B20 RhGe (P2_13), holes
functional: HSE06 + spin-orbit coupling
S at carrier concentration 1e+18 cm⁻³ and T = 600 K: 31 μV/K
S at carrier concentration 1e+19 cm⁻³ and T = 600 K: 32 μV/K
S at carrier concentration 1e+20 cm⁻³ and T = 600 K: 36 μV/K
S at carrier concentration 1e+21 cm⁻³ and T = 600 K: 60 μV/K

HfIr3B4 (P63/m), electrons
functional: HSE06 + spin-orbit coupling
S at carrier concentration 1e+18 cm⁻³ and T = 600 K: 6 μV/K
S at carrier concentration 1e+19 cm⁻³ and T = 600 K: 6 μV/K
S at carrier concentration 1e+20 cm⁻³ and T = 600 K: 7 μV/K
S at carrier concentration 1e+21 cm⁻³ and T = 600 K: 11 μV/K

K4Be3O5 (C2/c), holes
functional: HSE06 + spin-orbit coupling
remark: The holes are so heavy that they may hop rather than move in bands, which the calculation assumes
S at carrier concentration 1e+18 cm⁻³ and T = 600 K: 842 μV/K
S at carrier concentration 1e+19 cm⁻³ and T = 600 K: 644 μV/K
S at carrier concentration 1e+20 cm⁻³ and T = 600 K: 446 μV/K
S at carrier concentration 1e+21 cm⁻³ and T = 600 K: 250 μV/K

SrAgSF (P4/nmm), electrons in the conduction band
functional: HSE06 + spin-orbit coupling
S at carrier concentration 1e+18 cm⁻³ and T = 600 K: -461 μV/K
S at carrier concentration 1e+19 cm⁻³ and T = 600 K: -267 μV/K
S at carrier concentration 1e+20 cm⁻³ and T = 600 K: -104 μV/K

BaSeF6 (R-3m), electrons in the conduction band
functional: HSE06 + spin-orbit coupling
S at carrier concentration 1e+18 cm⁻³ and T = 600 K: -780 μV/K
S at carrier concentration 1e+19 cm⁻³ and T = 600 K: -582 μV/K
S at carrier concentration 1e+20 cm⁻³ and T = 600 K: -384 μV/K
S at carrier concentration 1e+21 cm⁻³ and T = 600 K: -191 μV/K

YO(NO3) (Pcca), holes
functional: r²SCAN + spin-orbit coupling
S at carrier concentration 1e+18 cm⁻³ and T = 600 K: 814 μV/K
S at carrier concentration 1e+19 cm⁻³ and T = 600 K: 616 μV/K
S at carrier concentration 1e+20 cm⁻³ and T = 600 K: 417 μV/K
S at carrier concentration 1e+21 cm⁻³ and T = 600 K: 216 μV/K

Bi6TeO12 (R-3), electrons
functional: r²SCAN + spin-orbit coupling
S at carrier concentration 1e+18 cm⁻³ and T = 600 K: -688 μV/K
S at carrier concentration 1e+19 cm⁻³ and T = 600 K: -489 μV/K
S at carrier concentration 1e+20 cm⁻³ and T = 600 K: -291 μV/K
S at carrier concentration 1e+21 cm⁻³ and T = 600 K: -96 μV/K

SrGaPO (P6_3mc), electrons in the conduction band
functional: HSE06 + spin-orbit coupling
S at carrier concentration 1e+18 cm⁻³ and T = 600 K: -626 μV/K
S at carrier concentration 1e+19 cm⁻³ and T = 600 K: -428 μV/K
S at carrier concentration 1e+20 cm⁻³ and T = 600 K: -237 μV/K
S at carrier concentration 1e+21 cm⁻³ and T = 600 K: -82 μV/K

Zn2Sn2SbAs3 (C2), holes
functional: HSE06 + spin-orbit coupling
S at carrier concentration 1e+18 cm⁻³ and T = 600 K: 472 μV/K
S at carrier concentration 1e+19 cm⁻³ and T = 600 K: 295 μV/K
S at carrier concentration 1e+20 cm⁻³ and T = 600 K: 147 μV/K
S at carrier concentration 1e+21 cm⁻³ and T = 600 K: 62 μV/K

La3Ga4Cl (I4/mcm), electrons in the conduction band
functional: r²SCAN + spin-orbit coupling
remark: The undoped crystal's own electrons and holes change the coefficient by 10 μV/K or more up to 10²¹ per cm³ at 300 K, up to 10²¹ at 600 K and up to 10²¹ at 900 K, and the second set's often at heavier doping and lower temperature too. Those values, of which some even have their sign reversed, hang on the overlap, and on giving electrons and holes the same relaxation time. r2SCAN can close a real gap. HSE06 gives these bands no gap
S at carrier concentration 1e+18 cm⁻³ and T = 600 K: -2 μV/K
S at carrier concentration 1e+19 cm⁻³ and T = 600 K: -2 μV/K
S at carrier concentration 1e+20 cm⁻³ and T = 600 K: -1 μV/K
S at carrier concentration 1e+21 cm⁻³ and T = 600 K: 6 μV/K

Cd5Te4S (R3m), electrons in the conduction band
functional: r²SCAN + spin-orbit coupling
remark: The undoped crystal's own electrons and holes change the coefficient by 10 μV/K or more up to 10¹⁸ per cm³ at 900 K, and the second set's often at heavier doping and lower temperature too. Those values hang on the gap, and on giving electrons and holes the same relaxation time. r2SCAN usually makes a gap too narrow. HSE06 gives these bands a gap of 0.84 eV
S at carrier concentration 1e+18 cm⁻³ and T = 600 K: -313 μV/K
S at carrier concentration 1e+19 cm⁻³ and T = 600 K: -145 μV/K
S at carrier concentration 1e+20 cm⁻³ and T = 600 K: -47 μV/K

Sb4Te3Se3 (Cm), holes
functional: r²SCAN + spin-orbit coupling
remark: The undoped crystal's own electrons and holes change the coefficient by 10 μV/K or more up to 10¹⁸ per cm³ at 300 K, up to 10¹⁹ at 600 K and up to 10²⁰ at 900 K, and the second set's often at heavier doping and lower temperature too. Those values hang on the gap, and on giving electrons and holes the same relaxation time. r2SCAN usually makes a gap too narrow. HSE06 gives these bands a gap of 0.06 eV
S at carrier concentration 1e+18 cm⁻³ and T = 600 K: 58 μV/K
S at carrier concentration 1e+19 cm⁻³ and T = 600 K: 203 μV/K
S at carrier concentration 1e+20 cm⁻³ and T = 600 K: 186 μV/K
S at carrier concentration 1e+21 cm⁻³ and T = 600 K: 57 μV/K

HgZnTe2 (Pmn21), electrons
functional: HSE06 + spin-orbit coupling
S at carrier concentration 1e+18 cm⁻³ and T = 600 K: -244 μV/K
S at carrier concentration 1e+19 cm⁻³ and T = 600 K: -96 μV/K

AgBiOS (P4/nmm), electrons
functional: r²SCAN + spin-orbit coupling
remark: The undoped crystal's own electrons and holes change the coefficient by 10 μV/K or more up to 10¹⁸ per cm³ at 900 K, and the second set's often at heavier doping and lower temperature too. Those values hang on the gap, and on giving electrons and holes the same relaxation time. r2SCAN usually makes a gap too narrow. HSE06 gives these bands a gap of 1.12 eV
S at carrier concentration 1e+18 cm⁻³ and T = 600 K: -428 μV/K
S at carrier concentration 1e+19 cm⁻³ and T = 600 K: -242 μV/K
S at carrier concentration 1e+20 cm⁻³ and T = 600 K: -104 μV/K

Ba2GaGeN (P2_1/m), holes
functional: HSE06 + spin-orbit coupling
S at carrier concentration 1e+18 cm⁻³ and T = 600 K: 236 μV/K
S at carrier concentration 1e+19 cm⁻³ and T = 600 K: 341 μV/K
S at carrier concentration 1e+20 cm⁻³ and T = 600 K: 167 μV/K
S at carrier concentration 1e+21 cm⁻³ and T = 600 K: 52 μV/K

CdAlCl4 (P-1), holes
functional: HSE06 + spin-orbit coupling
remark: The holes are so heavy that they may hop rather than move in bands, which the calculation assumes
S at carrier concentration 1e+18 cm⁻³ and T = 600 K: 781 μV/K
S at carrier concentration 1e+19 cm⁻³ and T = 600 K: 583 μV/K
S at carrier concentration 1e+20 cm⁻³ and T = 600 K: 384 μV/K
S at carrier concentration 1e+21 cm⁻³ and T = 600 K: 180 μV/K

LiSbS2 (C2/c), electrons
functional: r²SCAN + spin-orbit coupling
remark: The undoped crystal's own electrons and holes change the coefficient by 10 μV/K or more up to 10¹⁸ per cm³ at 600 K and up to 10¹⁹ at 900 K, and the second set's often at heavier doping and lower temperature too. Those values hang on the gap, and on giving electrons and holes the same relaxation time. r2SCAN usually makes a gap too narrow. HSE06 gives these bands a gap of 0.92 eV
S at carrier concentration 1e+18 cm⁻³ and T = 600 K: -595 μV/K
S at carrier concentration 1e+19 cm⁻³ and T = 600 K: -425 μV/K
S at carrier concentration 1e+20 cm⁻³ and T = 600 K: -234 μV/K
S at carrier concentration 1e+21 cm⁻³ and T = 600 K: -79 μV/K

Li3VO4·8H2O (P1), holes
functional: r²SCAN + spin-orbit coupling
remark: The holes are so heavy that they may hop rather than move in bands, which the calculation assumes
S at carrier concentration 1e+18 cm⁻³ and T = 600 K: 841 μV/K
S at carrier concentration 1e+19 cm⁻³ and T = 600 K: 643 μV/K
S at carrier concentration 1e+20 cm⁻³ and T = 600 K: 444 μV/K
S at carrier concentration 1e+21 cm⁻³ and T = 600 K: 245 μV/K

Cu2MgS2 (P-3m1), holes
functional: r²SCAN + spin-orbit coupling
S at carrier concentration 1e+18 cm⁻³ and T = 600 K: 680 μV/K
S at carrier concentration 1e+19 cm⁻³ and T = 600 K: 482 μV/K
S at carrier concentration 1e+20 cm⁻³ and T = 600 K: 286 μV/K
S at carrier concentration 1e+21 cm⁻³ and T = 600 K: 127 μV/K

Ca2(PO4)Cl (Pbcm), holes
functional: r²SCAN + spin-orbit coupling
S at carrier concentration 1e+18 cm⁻³ and T = 600 K: 750 μV/K
S at carrier concentration 1e+19 cm⁻³ and T = 600 K: 552 μV/K
S at carrier concentration 1e+20 cm⁻³ and T = 600 K: 354 μV/K
S at carrier concentration 1e+21 cm⁻³ and T = 600 K: 160 μV/K

K3CaHP2O8 (C2/m), holes
functional: r²SCAN + spin-orbit coupling
S at carrier concentration 1e+18 cm⁻³ and T = 600 K: 783 μV/K
S at carrier concentration 1e+19 cm⁻³ and T = 600 K: 585 μV/K
S at carrier concentration 1e+20 cm⁻³ and T = 600 K: 388 μV/K
S at carrier concentration 1e+21 cm⁻³ and T = 600 K: 202 μV/K

BaSr(CO3)2 (C2/c), holes
functional: HSE06 + spin-orbit coupling
S at carrier concentration 1e+18 cm⁻³ and T = 600 K: 739 μV/K
S at carrier concentration 1e+19 cm⁻³ and T = 600 K: 541 μV/K
S at carrier concentration 1e+20 cm⁻³ and T = 600 K: 343 μV/K
S at carrier concentration 1e+21 cm⁻³ and T = 600 K: 146 μV/K

Sr3ScIrO6 (R-3c), holes
functional: HSE06 + spin-orbit coupling
remark: The holes are so heavy that they may hop rather than move in bands, which the calculation assumes
S at carrier concentration 1e+18 cm⁻³ and T = 600 K: 799 μV/K
S at carrier concentration 1e+19 cm⁻³ and T = 600 K: 601 μV/K
S at carrier concentration 1e+20 cm⁻³ and T = 600 K: 402 μV/K
S at carrier concentration 1e+21 cm⁻³ and T = 600 K: 197 μV/K

HfZr2Pd4As4 (Pm), electrons in the conduction band
functional: HSE06 + spin-orbit coupling
S at carrier concentration 1e+18 cm⁻³ and T = 600 K: -2 μV/K
S at carrier concentration 1e+19 cm⁻³ and T = 600 K: -3 μV/K
S at carrier concentration 1e+20 cm⁻³ and T = 600 K: -8 μV/K
S at carrier concentration 1e+21 cm⁻³ and T = 600 K: -26 μV/K

BaAu2GeSe2S2 (C2), electrons in the conduction band
functional: r²SCAN + spin-orbit coupling
remark: The undoped crystal's own electrons and holes change the coefficient by 10 μV/K or more up to 10¹⁸ per cm³ at 900 K, and the second set's often at heavier doping and lower temperature too. Those values hang on the gap, and on giving electrons and holes the same relaxation time. r2SCAN usually makes a gap too narrow. HSE06 gives these bands a gap of 1.38 eV
S at carrier concentration 1e+18 cm⁻³ and T = 600 K: -534 μV/K
S at carrier concentration 1e+19 cm⁻³ and T = 600 K: -337 μV/K
S at carrier concentration 1e+20 cm⁻³ and T = 600 K: -156 μV/K
S at carrier concentration 1e+21 cm⁻³ and T = 600 K: -62 μV/K

Ba2In2O5 (P4/mmm), electrons
functional: r²SCAN + spin-orbit coupling
remark: The undoped crystal's own electrons and holes change the coefficient by 10 μV/K or more up to 10¹⁸ per cm³ at 900 K, and the second set's often at heavier doping and lower temperature too. Those values hang on the gap, and on giving electrons and holes the same relaxation time. r2SCAN usually makes a gap too narrow. HSE06 gives these bands a gap of 1.45 eV
S at carrier concentration 1e+18 cm⁻³ and T = 600 K: -395 μV/K
S at carrier concentration 1e+19 cm⁻³ and T = 600 K: -207 μV/K
S at carrier concentration 1e+20 cm⁻³ and T = 600 K: -70 μV/K

ScF3 (P6/mmm), holes
functional: r²SCAN + spin-orbit coupling
S at carrier concentration 1e+18 cm⁻³ and T = 600 K: 834 μV/K
S at carrier concentration 1e+19 cm⁻³ and T = 600 K: 636 μV/K
S at carrier concentration 1e+20 cm⁻³ and T = 600 K: 438 μV/K
S at carrier concentration 1e+21 cm⁻³ and T = 600 K: 239 μV/K

AgPS3 (C2/m), electrons in the conduction band
functional: HSE06 + spin-orbit coupling
S at carrier concentration 1e+18 cm⁻³ and T = 600 K: -644 μV/K
S at carrier concentration 1e+19 cm⁻³ and T = 600 K: -446 μV/K
S at carrier concentration 1e+20 cm⁻³ and T = 600 K: -253 μV/K
S at carrier concentration 1e+21 cm⁻³ and T = 600 K: -100 μV/K

BaGeB2S6 (P1), electrons in the conduction band
functional: HSE06 + spin-orbit coupling
S at carrier concentration 1e+18 cm⁻³ and T = 600 K: -690 μV/K
S at carrier concentration 1e+19 cm⁻³ and T = 600 K: -492 μV/K
S at carrier concentration 1e+20 cm⁻³ and T = 600 K: -296 μV/K
S at carrier concentration 1e+21 cm⁻³ and T = 600 K: -120 μV/K

Bi2S3 (R-3m), electrons in the conduction band
functional: HSE06 + spin-orbit coupling
S at carrier concentration 1e+18 cm⁻³ and T = 600 K: -432 μV/K
S at carrier concentration 1e+19 cm⁻³ and T = 600 K: -246 μV/K
S at carrier concentration 1e+20 cm⁻³ and T = 600 K: -98 μV/K

Y3SbO7 (Cmcm), electrons in the conduction band
functional: HSE06 + spin-orbit coupling
S at carrier concentration 1e+18 cm⁻³ and T = 600 K: -506 μV/K
S at carrier concentration 1e+19 cm⁻³ and T = 600 K: -311 μV/K
S at carrier concentration 1e+20 cm⁻³ and T = 600 K: -135 μV/K

SnGe7Te8 (R3m), holes
functional: HSE06 + spin-orbit coupling
S at carrier concentration 1e+18 cm⁻³ and T = 600 K: 529 μV/K
S at carrier concentration 1e+19 cm⁻³ and T = 600 K: 370 μV/K
S at carrier concentration 1e+20 cm⁻³ and T = 600 K: 185 μV/K
S at carrier concentration 1e+21 cm⁻³ and T = 600 K: 45 μV/K